Simulation summary

r2SCAN meta-GGA predicts that wurtzite GaN with Zn on 4.17% of the cation sites and Ge on 4.17% of the cation sites (stress-free, one quasi-random Ga44Zn2Ge2N48 cell) (remark: not checked against measurements) has an electromechanical coupling kt² of 1.4 %.
HSE06 ΔSCF on r2SCAN geometries predicts that the S_{O}–S_{O} complex in α-quartz silica (charge +2, atom: Si with 3 O at 1.58 to 1.59 Å and 1 S at 2.32 Å, 2.3 Å from the defect) (remark: such values missed their lab check; the frozen core may make Si's shifts 10 to 20% too large) has a core-level Si 2p binding-energy shift (relative to the perfect crystal) of 2.09 eV.
r2SCAN meta-GGA gives a Si DB backed by three Si atoms near the Si(001)/HfSiO4 interface (0.5 Å into the Si from interface 2, the lower (001) face of Si against HfSiO4, total charge +1, reaction: Si-H + H in a bond of the channel → bare Si + H2) (remark: one path at one site in one model; the H2 is bound to the site; only H's modes are counted; the same calculation in HSE06 missed its lab check) a zero-point correction to the forward barrier (with hydrogen) of -0.071 eV, a zero-point correction to the forward barrier (with deuterium) of -0.050 eV, a zero-point correction to the reverse barrier (with hydrogen) of -0.039 eV, a zero-point correction to the reverse barrier (with deuterium) of -0.028 eV, a zero-point correction to the reaction energy (with hydrogen) of -0.032 eV and a zero-point correction to the reaction energy (with deuterium) of -0.022 eV.
DD-r2SCAN gives Ca_{Zr} in baddeleyite (zirconia) (net spin 0 μB at charge 0 and 1 μB at charge -1) (remark: one charge is never the lowest (negative U); such values missed their lab check) a relaxation energy (charge -1, from the geometry of charge 0) of 4.05 eV.
scalar-relativistic Hartree-Fock gives an isolated pair of neutral Ar and Sn atoms (lowest electronic state found, relative to the separate atoms) (remark: not checked against measurements) an interaction energy (0.6 Å apart) of 967.5 eV, an interaction energy (0.7 Å apart) of 573.9 eV, an interaction energy (0.8 Å apart) of 352.6 eV, an interaction energy (0.9 Å apart) of 228.2 eV, an interaction energy (1 Å apart) of 154.0 eV and an interaction energy (1.1 Å apart) of 106.6 eV.
DFT (PBEsol) gives cubic aluminum in Fm-3m, cubic (in compression along [100], other stresses relaxed) a true compressive stress (at 0.8% compressive strain) of 0.60 GPa, a true compressive stress (at 2% compressive strain) of 1.54 GPa, a true compressive stress (at 4% compressive strain) of 3.22 GPa, a true compressive stress (at 6% compressive strain) of 4.87 GPa, a true compressive stress (at 8% compressive strain) of 6.47 GPa and a true compressive stress (at 10% compressive strain) of 7.92 GPa.
PBE0-D3(BJ) predicts that the gas-phase reaction SiHF3 → SiHF2 + F has a bond dissociation enthalpy at 298 K of 652.8 kJ/mol and a reaction entropy at 298 K and 1 bar of 153 J/(mol K).
r2SCAN+rVV10 gives freestanding monolayer h-BN with OH at the N site (remark: one charge is never the lowest in HSE06 (negative U); the conduction band edge is a weakly bound state; such values missed their lab check) a transition level below conduction band (+2/+1) of 6.00 eV and a transition level below conduction band (+1/0) of 5.73 eV.
LAK predicts that La on Zr's site in a stack of orthorhombic Hf0.5Zr0.5O2 between W(001) electrodes with 6.0 more O per nm² (8.0 Å from the electrode's outer plane at interface 1, in the orthorhombic Hf0.5Zr0.5O2, at a site bonded to 7 O, 7.5×10¹³ per cm²) (remark: one site in one model) has a charge state at the electrode's Fermi level of -1 e, a number of Bader electrons that the electrode gains from the defect of -0.42 and a Bader charge of the La atom of 2.18 e.
r2SCAN+rVV10 gives adsorption structure of H2O on bare, non-hydroxylated β-Si3N4(0001) (coverage 0.67 per nm², intact) (remark: the search probably missed a loosely bound state; the surface is metastable, as it has a lower form; at best metastable, as a reacted form is lower in r2SCAN+rVV10) a net Bader charge on the adsorbate of -0.07 e and a vacuum level shift on adsorption of 0.01 eV.
transition-state theory on rev-vdW-DF2//r2SCAN+rVV10 gives (1-ethyl-1,4-cyclohexadiene)(ethylbenzene)ruthenium adsorbed on a full inhibitor layer of acetic acid (bound by AcOH → C2H3O2* + ½ H2; 5.6 per nm²), less one molecule per cell, on bare TiN(100) surface (1.78 nm² cell, gas at 10 Pa) (remark: not checked against measurements; with estimated vibrations) a log10 of the equilibrium fractional coverage by the intact molecule, ignoring reactions (250 °C) of -7.5.
r2SCAN+rVV10 gives a shorted capacitor of polar (Pca21) Hf0.5Zr0.5O2 (111) between Rh(111) electrodes (4 cation planes thick, ordered alloy, fcc Rh strained to fit the film, abrupt single-domain model, polarization counted from cubic fluorite) (remark: not checked against measurements; rough, as the film has no bulk-like middle) an out-of-plane polarization in the film's middle as a share of the bulk's of 107 %.